First-principles data

According to r2SCAN, Li<sub>2</sub>PdPt (space group R-3m) has a share of sunlight that a flat surface absorbs of 38 %, a plasmonic quality −ε1/ε2 at 633 nm of 0.79, a reflectance at 633 nm of 58 % and a transmittance of daylight through a film 10 nm thick of 50 %.